Computed values

| Formula | Space group | Theory | Result |
|---|---|---|---|
| triclinic Cd₃Na₂O₁₄P₄ | No. 2 | r2SCAN shifted to the HSE06 gap | refractive index for 589 nm light polarised at an angle of 45° to the b-axis 1.67; refractive index at 589 nm in a direction 30° from the a axis 1.68; refractive index at 589 nm at 35° to the c axis 1.69 |
| Ba3Be2[B4O9(OH)](BO3) | Cm | r2SCAN shifted to the HSE06 gap | refractive index at 589 nm in a direction 45° from the a axis 1.63; RI at 589 nm (along b) 1.68; refractive index at 589 nm at 24° to the c axis 1.68 |